Computed values

| Crystal | System | Functional | Remark | Result |
|---|---|---|---|---|
| H₂S/β-Si₃N₄(0001) with 6.0 F nm⁻² and 6.0 NH nm⁻² | non-dissociative adsorption, θ = 0.67 nm⁻² | r2SCAN+rVV10 | not checked against measurements | adsorption energy (negative if bound) -0.30 eV |
| HBr on the mono-H-terminated diamond(100)-(2×1) surface, one H per dimer atom | non-dissociative adsorption, θ = 0.99 nm⁻² | RPBE-D3//r2SCAN+rVV10 | not checked against measurements | adsorption energy (negative if bound) -0.19 eV |
| SiH2F2 adsorbed on Mo(111) | - | rev-vdW-DF2 | this method missed its lab check; some starts fell apart, so it may be short-lived | adsorption energy (negative if bound) -1.45 eV; formation energy (against HF(g), SiH4(g) and H2(g)) -3.93 eV |
| Si2Cl6 adsorbed on Si-terminated ZrSi2(021) (axes c < a < b) | - | r2SCAN+rVV10//rev-vdW-DF2 | the same calculation in rev-vdW-DF2 missed its lab check | adsorption energy (negative if bound) -0.54 eV; formation energy (against HCl(g), SiH4(g) and H2(g)) -5.46 eV |
| H₂O on the (101) surface of α-cristobalite SiO₂ carrying 4.9 Si–CH₃ groups per nm² | non-dissociative adsorption, θ = 0.61 nm⁻² | r2SCAN+rVV10 | not checked against measurements | adsorption energy (negative if bound) -0.40 eV |
| NiCp2 adsorbed on bare Ge(100), with buckled dimers (p(2×2)) | non-dissociative adsorption, θ = 0.78 nm⁻² | HSE06-D3//r2SCAN+rVV10 | the same calculation in r2SCAN+rVV10 missed its lab check; partly dissociated, with a bond stretched by over 18% | adsorption energy (negative if bound) -1.69 eV |
| Cr(CO)6 adsorbed on bare TiN(100) | coverage 0.86 per nm², intact | vdW-DF2 | the same calculation in r2SCAN+rVV10 missed its lab check | adsorption energy (negative if bound) -0.91 eV |
| benzotriazole adsorbed on bare RuO2(110) | non-dissociative adsorption, θ = 0.85 nm⁻² | rev-vdW-DF2 | the same calculation in r2SCAN+rVV10 missed its lab check; at best metastable, as a reacted form is lower in r2SCAN+rVV10 | adsorption energy (negative if bound) -2.13 eV |
| CH₃NCH₂/t-WSi₂(112) (Si-terminated) | - | optB88-vdW//rev-vdW-DF2 | the same calculation in rev-vdW-DF2 missed its lab check; the surface itself rearranges | adsorption energy (negative if bound) -1.79 eV; formation energy (against CH4(g), NH3(g) and H2(g)) 1.26 eV |
| Ta(NtBu)(NEt2)3 adsorbed on Si0.5Ge0.5(100)-(2×1), with one H on each dimer atom | non-dissociative adsorption, θ = 0.41 nm⁻² | HSE06-D3//r2SCAN+rVV10 | not checked against measurements; one random arrangement of the alloy | adsorption energy (negative if bound) -1.02 eV |
| ZrCp(NMe2)3 adsorbed on fluorinated wurtzite ZnO(10-10), with 11.9 F per nm² | non-dissociative adsorption, θ = 0.50 nm⁻² | rev-vdW-DF2//r2SCAN+rVV10 | not checked against measurements; the surface is metastable, as it has a lower form; a bond of the surface opens | adsorption energy (negative if bound) -2.30 eV |
| Pt(CH3)2(cod) adsorbed on Si-terminated PtSi(011) (axes b < a < c) | cod: 1,5-cyclooctadiene | RPBE//rev-vdW-DF2 | the same calculation in rev-vdW-DF2 missed its lab check | adsorption energy (negative if bound) -0.22 eV; formation energy (against Pt(s), CH4(g) and H2(g)) 11.03 eV |